{"formula": "TiCu3S4", "sg": "P-43m", "case": "neutral Ti vacancy, 32-atom cell, from the pure elements", "xc": "r2SCAN", "remark": "doubtful: it includes the strain energy of another functional's geometry", "formation enthalpy [eV]": 5.61}
{"formula": "Ca2SnS4", "sg": "No. 55", "case": "neutral V_Sn center, 28-atom cell, from the pure elements", "xc": "MACE-MPA-0 (machine-learned potential)", "formation enthalpy [eV]": 5.68}
{"formula": "YPdAuIn", "sg": "No. 216", "case": "neutral V_Pd center, 32-atom cell, from the pure elements", "xc": "HSE06", "remark": "doubtful: it includes the strain energy of another functional's geometry", "formation enthalpy [eV]": 1.23}
{"formula": "YHfCu10", "sg": "No. 47", "case": "neutral V_Cu center (site 1 of 5), 24-atom cell, from the pure elements", "xc": "MACE-MPA-0 (machine-learned potential)", "formation enthalpy [eV]": 0.91}
{"formula": "HPbOI", "sg": "No. 12", "case": "neutral F_i center, 32-atom cell, from the pure elements", "xc": "r²SCAN+rVV10", "remark": "doubtful: the cell, or its vacuum, may be too small for this result", "formation enthalpy [eV]": -1.19}
{"formula": "Hf3ZrTi2N6", "sg": "No. 1", "case": "neutral V_Hf center (site 2 of 3), 36-atom cell, from the pure elements", "xc": "PET-OMAD-S (machine-learned potential)", "formation enthalpy [eV]": 2.65}
{"formula": "ordered In0.5Ga0.5Sb", "sg": "No. 6", "case": "neutral V_In center (site 3 of 3), 24-atom cell, from the pure elements", "xc": "LDA", "remark": "doubtful: it includes the strain energy of another functional's geometry", "formation enthalpy [eV]": 2.25}
{"formula": "Ba2Sr2Pd", "sg": "No. 123", "case": "neutral V_Sr center (10-fold site), 30-atom cell, from the pure elements", "xc": "PET-OMat-S (machine-learned potential)", "formation enthalpy [eV]": 1.38}
{"formula": "Bi3Te2Se", "sg": "No. 164", "case": "neutral V_Se center, 36-atom cell, from the pure elements", "xc": "BEEF-vdW", "remark": "doubtful: it includes the strain energy of another functional's geometry", "formation enthalpy [eV]": 1.84}
{"formula": "Cd3SeTe2", "sg": "No. 3", "case": "neutral V_Te center (site 3 of 3), 24-atom cell, from the pure elements", "xc": "optB88-vdW", "remark": "doubtful: it includes the strain energy of another functional's geometry", "formation enthalpy [eV]": 2.15}
{"formula": "Y3IrPtAgIn3", "sg": "P3", "case": "neutral In interstitial, 27-atom cell, from the pure elements", "xc": "PBEsol", "formation enthalpy [eV]": 2.16}
{"formula": "WPt5", "sg": "Cmmm", "case": "neutral Pt vacancy (site 2 of 3), 36-atom cell, Pt-rich", "xc": "PBEsol", "formation enthalpy [eV]": 1.42}
{"formula": "Ba5Pd2Bi", "sg": "No. 69", "case": "neutral Pd_i center, 32-atom cell, from the pure elements", "xc": "PET-OMAD-S (machine-learned potential)", "formation enthalpy [eV]": 0.03}
{"formula": "Ca4Ag3Bi", "sg": "No. 166", "case": "neutral Bi_Ca center (next to 5 Ag, 3 Bi and 6 Ca), 32-atom cell, from the pure elements", "xc": "PBEsol", "formation enthalpy [eV]": 1.09}
{"formula": "InGa4BP6", "sg": "No. 1", "case": "neutral V_Ga center (site 2 of 4), 24-atom cell, from the pure elements", "xc": "HSE06", "remark": "doubtful: it includes the strain energy of another functional's geometry", "formation enthalpy [eV]": 4.70}
{"formula": "Nb6Mo5Al", "sg": "No. 12", "case": "neutral V_Nb center (next to 1 Al, 7 Mo and 6 Nb), 24-atom cell, from the pure elements", "xc": "r2SCAN", "formation enthalpy [eV]": 4.39}
{"formula": "V2AlC MAX phase", "sg": "No. 194", "case": "neutral vanadium-on-Al antisite, 32-atom cell, from the pure elements", "xc": "PBEsol", "formation enthalpy [eV]": 1.14}
{"formula": "ordered Hf0.2Zr0.8Se1.4Te0.6", "sg": "No. 156", "case": "neutral Hf_Zr center (site 2 of 4), 45-atom cell, from the pure elements", "xc": "rVV10", "formation enthalpy [eV]": 0.19}
{"formula": "Hf2Mn3Ga", "sg": "No. 166", "case": "neutral Mn_Ga center, 24-atom cell, from the pure elements", "xc": "r2SCAN", "remark": "doubtful", "formation enthalpy [eV]": -0.47}
{"formula": "Ca2Ga2Al5", "sg": "No. 123", "case": "neutral V_Al center (12-fold site), 36-atom cell, from the pure elements", "xc": "r2SCAN", "formation enthalpy [eV]": 0.29}
{"formula": "TiCoAl5", "sg": "No. 123", "case": "neutral V_Ti center, 28-atom cell, from the pure elements", "xc": "PBEsol", "formation enthalpy [eV]": 1.63}
{"formula": "ordered Sn0.5Ge0.5O2", "sg": "No. 12", "case": "neutral V_Ge center, 36-atom cell, from the pure elements", "xc": "SevenNet-l3i5 (machine-learned potential)", "formation enthalpy [eV]": 10.20}
{"formula": "Ca2MgPt7P3", "sg": "No. 119", "case": "neutral V_Pt center (site 4 of 4), 26-atom cell, from the pure elements", "xc": "PET-OMat-S (machine-learned potential)", "formation enthalpy [eV]": 1.49}
{"formula": "ordered CdS0.875Se0.125", "sg": "No. 25", "case": "neutral V_Cd center (site 1 of 6), 32-atom cell, from the pure elements", "xc": "HSE06", "remark": "doubtful: it includes the strain energy of another functional's geometry", "formation enthalpy [eV]": 5.10}
{"formula": "Zr2ZnN", "sg": "No. 194", "case": "neutral V_N center, 32-atom cell, from the pure elements", "xc": "r2SCAN", "formation enthalpy [eV]": 4.60}
{"formula": "Sc4SSe5", "sg": "C2/m", "case": "neutral S-on-Se antisite (site 1 of 3), 30-atom cell, from the pure elements", "xc": "PET-OMAD-S (machine-learned potential)", "formation enthalpy [eV]": -0.38}
{"formula": "Ti3Co5B2", "sg": "No. 127", "case": "neutral V_Ti center (8-fold site), 40-atom cell, from the pure elements", "xc": "HSE06", "remark": "doubtful: it includes the strain energy of another functional's geometry", "formation enthalpy [eV]": 3.79}
{"formula": "FeNiAs", "sg": "No. 157", "case": "neutral V_As center (next to 6 Fe and 3 Ni), 27-atom cell, from the pure elements", "xc": "HSE06", "remark": "not the ground state; doubtful: it includes the strain energy of another functional's geometry", "formation enthalpy [eV]": 1.96}
{"formula": "Mo2Ru3Co3", "sg": "No. 187", "case": "neutral V_Mo center (site 1 of 2), 24-atom cell, from the pure elements", "xc": "HSE06", "remark": "doubtful: it includes the strain energy of another functional's geometry", "formation enthalpy [eV]": -3.52}
{"formula": "ordered Mg0.5Zn1.5LaAl2", "sg": "No. 115", "case": "neutral Mg_La center, 30-atom cell, from the pure elements", "xc": "r2SCAN", "formation enthalpy [eV]": 2.99}
{"formula": "Rh", "case": "neutral N_i center, 27-atom cell, from the pure elements", "xc": "MACE-MPA-0 (machine-learned potential)", "formation enthalpy [eV]": 1.51}
{"formula": "FeBiO4", "sg": "Cmmm", "case": "neutral Bi-on-Fe antisite, 24-atom cell, from the pure elements", "xc": "PBEsol", "remark": "doubtful", "formation enthalpy [eV]": 0.94}